Simulation summary

According to PW91, the (001) surface of Mo₂Fe (Fmmm) (12.9 Å slab) has a net spin moment of 0.76 Bohr magnetons per atom.
According to RPBE, a (010)-oriented slab of HfTiSi₂ (thickness: approx. 10 Å, indexing: ordered cell, substitution: Zr for outermost Hf) has a net spin moment of 0.11 Bohr magnetons per atom.
According to DFT-PBE, CrNbS2Se2 (P2/m) has a net spin moment of 0.44 Bohr magnetons per atom.
At the DFT-PBE level, the (111) surface of L12 FePd₃ (9.0 Å slab) shows a net spin moment of 1.06 Bohr magnetons per atom.